Computed values

the aqueous conversion of [CoF(H2O)5]⁺ (octahedral, quartet) to [CoF(H2O)4]⁺ (trigonal bipyramidal, quartet) (balanced by liquid water) was studied in r²SCAN-D4/SMD//B3LYP-D4 with no outer waters (remark: not checked against measurements), where its standard free energy change ΔG° at 25 °C equals 17.4 kJ mol⁻¹.
the aqueous conversion of [Zn(C2H2O2S)(H2O)4] (octahedral, singlet, ligand bound by 1 carboxyl O and 1 thiol S) to [Zn(C2H2O2S)(H2O)2] (tetrahedral, singlet, ligand bound by 1 carboxyl O and 1 thiol S) (balanced by liquid water; ligand, in any protonation state: thioglycolate) was studied in LC-ωPBE-D3(BJ)/SMD//B3LYP-D4 with no outer waters (remark: not checked against measurements), where its standard free energy change ΔG° at 25 °C equals -19.2 kJ mol⁻¹.